DFT results

harmonic transition-state theory on optB88-vdW//rev-vdW-DF2 run on the reaction WCl3* → WCl2* + Cl* on Si-terminated tetragonal WSi2(112) (remark: the same calculation in rev-vdW-DF2 missed its lab check on barriers) finished: log10 of the forward rate constant in s⁻¹ (200 °C) = 12.4, log10 of the forward rate constant in s⁻¹ (300 °C) = 12.4, log10 of the forward rate constant in s⁻¹ (400 °C) = 12.4, log10 of the backward rate constant in s⁻¹ (300 °C, per site at unit coverages) = 8.5
harmonic transition-state theory on rev-vdW-DF2 run on reaction acac* → CH3C(CH)O* + CH3CO* on Ru(10-15), acac: acetylacetonate (remark: this method missed its lab check on barriers) finished: log10 of the forward rate constant in s⁻¹ (200 °C) = 6.5, log10 of the forward rate constant in s⁻¹ (300 °C) = 7.7, log10 of the forward rate constant in s⁻¹ (400 °C) = 8.6, log10 of the backward rate constant in s⁻¹ (300 °C, per site at unit coverages) = 7.4
harmonic transition-state theory on RPBE//rev-vdW-DF2 run on reaction Rh(C2H5)(CO)2* + H* → Rh(CO)2* + C2H6* on the Rh(111) surface finished: log10 of the forward rate constant in s⁻¹ (200 °C, per site at unit coverages) = 6.3, log10 of the forward rate constant in s⁻¹ (300 °C, per site at unit coverages) = 7.9, log10 of the forward rate constant in s⁻¹ (400 °C, per site at unit coverages) = 8.9, log10 of the backward rate constant in s⁻¹ (300 °C, per site at unit coverages) = 5.6
harmonic transition-state theory on rev-vdW-DF2 run on the reaction AlH(CH3)2F* → Al(CH3)2F* + H* on Al-terminated Al3Ta(110) (remark: this method missed its lab check on barriers; an earlier saddle may be higher; no saddle was found on the path) finished: log10 of the forward rate constant in s⁻¹ (200 °C) = 9.6, log10 of the forward rate constant in s⁻¹ (300 °C) = 10.0, log10 of the forward rate constant in s⁻¹ (400 °C) = 10.4
harmonic transition-state theory on rev-vdW-DF2 run on reaction Sc(acac)3* → Sc(acac)2* + acac* on Sc/Si-terminated ScSi(010) (axes c < a < b), acac: acetylacetonate (remark: this method missed its lab check on barriers; the program warned about an electronic state) finished: log10 of the forward rate constant in s⁻¹ (200 °C) = 4.7, log10 of the forward rate constant in s⁻¹ (300 °C) = 6.4, log10 of the forward rate constant in s⁻¹ (400 °C) = 7.5, log10 of the backward rate constant in s⁻¹ (300 °C, per site at unit coverages) = -0.6, log10 of the reaction probability per collision from the gas (300 °C) = 0.0
harmonic transition-state theory on rev-vdW-DF2 run on ring opening of adsorbed cyclo[CCCH(O)CHCHCH] to CHCHCHCCCHO* on Mo(110) (remark: this method missed its lab check on barriers) finished: log10 of the forward rate constant in s⁻¹ (200 °C) = 5.1, log10 of the forward rate constant in s⁻¹ (300 °C) = 6.6, log10 of the forward rate constant in s⁻¹ (400 °C) = 7.6, log10 of the backward rate constant in s⁻¹ (300 °C) = -0.6
harmonic transition-state theory on r2SCAN+rVV10//rev-vdW-DF2 run on reaction NH3* + Cl* → NH2* + HCl* on Mo/Si-terminated tetragonal MoSi2(110) (remark: the same calculation in rev-vdW-DF2 missed its lab check on barriers) finished: log10 of the forward rate constant in s⁻¹ (200 °C, per site at unit coverages) = -3.3, log10 of the forward rate constant in s⁻¹ (300 °C, per site at unit coverages) = -0.7, log10 of the forward rate constant in s⁻¹ (400 °C, per site at unit coverages) = 1.2, log10 of the backward rate constant in s⁻¹ (300 °C, per site at unit coverages) = 10.2
harmonic transition-state theory on RPBE//rev-vdW-DF2 run on *CNH2 → *CNH + *H on the Si/Ti-terminated Ti5Si3(0001) facet (remark: its magnetic state may differ from rev-vdW-DF2's; the program warned about an electronic state; the barrier may be too low, as DFT didn't follow the whole path) finished: log10 of the forward rate constant in s⁻¹ (200 °C) = 6.2, log10 of the forward rate constant in s⁻¹ (300 °C) = 7.5, log10 of the forward rate constant in s⁻¹ (400 °C) = 8.4, log10 of the backward rate constant in s⁻¹ (300 °C, per site at unit coverages) = -4.1
harmonic transition-state theory on RPBE//rev-vdW-DF2 run on loss of one H atom from adsorbed CH3CHNCH3 to the surface, forming CH3CNCH3* and H*, on Al-terminated RuAl(100) finished: log10 of the forward rate constant in s⁻¹ (200 °C) = 10.8, log10 of the forward rate constant in s⁻¹ (300 °C) = 11.3, log10 of the forward rate constant in s⁻¹ (400 °C) = 11.6, log10 of the backward rate constant in s⁻¹ (300 °C, per site at unit coverages) = 7.4, log10 of the reaction probability per collision from the gas (300 °C) = -2.7
harmonic transition-state theory on optB88-vdW//rev-vdW-DF2 run on the reaction Ti(C6H6)(NH3)* → Ti(NH3)* + C6H6* on N/Ti-terminated TiN(100) (remark: the same calculation in rev-vdW-DF2 missed its lab check on barriers) finished: log10 of the forward rate constant in s⁻¹ (200 °C) = -1.6, log10 of the forward rate constant in s⁻¹ (300 °C) = 1.3, log10 of the forward rate constant in s⁻¹ (400 °C) = 3.3, log10 of the backward rate constant in s⁻¹ (300 °C, per site at unit coverages) = 12.2
harmonic transition-state theory on RPBE//rev-vdW-DF2 run on the reaction CH2C(CH)O* → CHCO* + CH2* on Cu(111) finished: log10 of the forward rate constant in s⁻¹ (200 °C) = 7.1, log10 of the forward rate constant in s⁻¹ (300 °C) = 8.4, log10 of the forward rate constant in s⁻¹ (400 °C) = 9.3, log10 of the backward rate constant in s⁻¹ (300 °C, per site at unit coverages) = 6.8
harmonic transition-state theory on RPBE//rev-vdW-DF2 run on the reaction cyclo[CCHCHCHCHCH]* → cyclo[CCCHCHCHCH]* + H* on Si-terminated Mo3Si(110) finished: log10 of the forward rate constant in s⁻¹ (200 °C) = 7.7, log10 of the forward rate constant in s⁻¹ (300 °C) = 8.7, log10 of the forward rate constant in s⁻¹ (400 °C) = 9.5, log10 of the backward rate constant in s⁻¹ (300 °C, per site at unit coverages) = 10.1